Computed values

compound  system  theory  remark  mean carbon-ruthenium bond length to the surface [Å]  mean charge of a molecule's largest adsorbed fragment from Bader analysis [e]  change in the surface-normal dipole moment per cell compared with the uninhibited surface, positive if its positive end is on the vacuum side [e Å]
bare Ru(0001)  full inhibitor layer of iodoethane (bound by EtI → C2H4* + I* + ½ H2), 1.57 nm² cell, 2.5 molecules per nm²  r2SCAN+rVV10  the first product reacted further  2.29  -0.36  0.97